tetragonal Li$_{2}$PbGeSe$_{4}$ (space group #121) by GGA-PBEsol => theoretical smallest direct gap 1.496 eV
C12H8O2S (space group C2/c), at 1.5 GPa by B3PW91 => theoretical smallest direct gap 4.075 eV
orthorhombic GePbMg$_{2}$O$_{4}$ (space group #25) by HLE17 => theoretical smallest direct gap 1.396 eV
rhombohedral Sc$_{3}$Ga$_{2}$Al$_{2}$N$_{7}$ (space group #160), +2.4% uniaxial strain along [11-20], other dimensions held by r²SCAN+D3(BJ)-ATM => theoretical smallest direct gap 1.721 eV